[DFT-PBEsol] LiCuB₂Si₂ [#164]: electronic DOS in a window of about ±0.2 eV centered on the Fermi energy = 0.153 states/eV per atom
[DFT-r2SCAN] Ti₄NbN₅ (titanium niobium nitride) [#12]: electronic DOS in a window of about ±0.2 eV centered on the Fermi energy = 0.413 states/eV per atom
[DFT-PBEsol] PtPdSi₂ (platinum palladium silicide) [#31], -3% (001) biaxial strain: electronic DOS in a window of about ±0.2 eV centered on the Fermi energy = 0.309 states/eV per atom
[DFT-PBEsol] intermetallic AuCu₃Sn₄ [#10]: electronic DOS in a window of about ±0.2 eV centered on the Fermi energy = 0.320 states/eV per atom
[DFT (LDA)] intermetallic MnFe₅ [#164], under biaxial strain of +1.5% in the (0001) plane, other dimensions fixed: electronic DOS in a window of about ±0.2 eV centered on the Fermi energy = 1.250 states/eV per atom, near-E_F spin polarization = 48.42 %, maximum spin magnetic moment on a single atom = 2.083 Bohr magnetons
[DFT (LDA)] ZnCdO₂ (zinc cadmium oxide) [#123], +2.4% (100) biaxial strain: electronic DOS in a window of about ±0.2 eV centered on the Fermi energy = 0.090 states/eV per atom, energy relative to the unstrained structure = 10.56 meV atom⁻¹, mean in-plane stress σ_∥ (positive = tensile) = 6.184 GPa
[DFT-PBEsol] ScNbGe2 [Pmn21] (remark: doubtful): electronic DOS in a window of about ±0.2 eV centered on the Fermi energy = 0.268 states/eV per atom
[PBE+rVV10L] ZrHfSi₂ (zirconium hafnium silicide) [#11]: electronic DOS in a window of about ±0.2 eV centered on the Fermi energy = 0.238 states/eV per atom
[AM05] intermetallic Ir₃In [#221]: electronic DOS in a window of about ±0.2 eV centered on the Fermi energy = 1.020 states/eV per atom, polycrystalline shear modulus in the Voigt-Reuss-Hill approximation = 98.56 GPa, Hill Young's modulus E_H = 264.9 GPa, single-crystal elastic constant C11 = 356.1 GPa, single-crystal elastic constant C12 = 245.8 GPa, single-crystal elastic constant C44 = 145.3 GPa
[LAK] WTiO₄ (tungsten titanium oxide) [#65]: electronic DOS in a window of about ±0.2 eV centered on the Fermi energy = 0.576 states/eV per atom
[DFT (LDA)] LaIr₃Si₂ (lanthanum iridium silicide) [#191]: electronic DOS in a window of about ±0.2 eV centered on the Fermi energy = 0.314 states/eV per atom
[DFT-PBE] intermetallic MoCrNi₂ [#123], +2.4% (001) biaxial strain (remark: doubtful): electronic DOS in a window of about ±0.2 eV centered on the Fermi energy = 1.228 states/eV per atom, Fermi-surface average of v_F = 2.947 10⁵ m/s, energy relative to the unstrained structure = 13.97 meV atom⁻¹, mean in-plane stress σ_∥ (positive = tensile) = 7.356 GPa